Simulation summary

Hf3Si2 [P4/mbm] by PBEsol with the coupling to phonons -> Sommerfeld coefficient 11.49 mJ/(mol K²)
K<sub>34</sub>Cd<sub>5</sub>SiO<sub>24</sub> [P31m] by r2SCAN with independent particles and HSE06's gap, at 589 nm -> Δn at 589 nm (for hν < direct E<sub>g</sub>) 0.013, n at 589 nm (for ħω < direct E<sub>g</sub>) 1.80
ScReC2 [P63/mmc] by r2SCAN -> heat of formation -0.45 eV per atom
TlInI<sub>2</sub> [Amm2] by r2SCAN+rVV10 -> theoretical density 6.34 g/cm^3, formation energy ΔE<sub>cp</sub> relative to the most competing phases 0 meV/atom, crystal binding energy relative to isolated atoms 2.58 eV per atom